Calculated properties

The etch step (*Ge)(*GeH)2GeF + HF(g) + H2O(g) → (*Ge)(*GeH)GeF2 + *GeH2 + H2O(g) (HF breaking the Ge-Ge chain bond, with H2O as the proton's relay) on Ge(110), with one H on each top Ge atom (1.36 nm² cell) was studied in r²SCAN+rVV10, where its d(Ge–F) of the new bond in the product equals 1.76 angstrom and its d(Ge–H) of the new bond in the product equals 1.55 angstrom. The etch step (*Si)2(*SiF)GeF + F2(g) → (*Si)(*SiF)GeF2 + *SiF (F2 breaking the Ge-Si back bond) on Si0.5Ge0.5(100) 2×1 with a single F bonded to each dimer atom (four-coordinate germanium site, initial bond distances 1.74 Å to fluorine and 2.40, 2.41 and 2.46 Å to silicon, 1.22 nm² cell) was studied in r²SCAN+rVV10 (remark: one random arrangement of the alloy), where its bond length of the newly formed Ge–F bond in the product state equals 1.72 angstrom and its bond length of the newly formed Si–F bond in the product state equals 1.63 angstrom.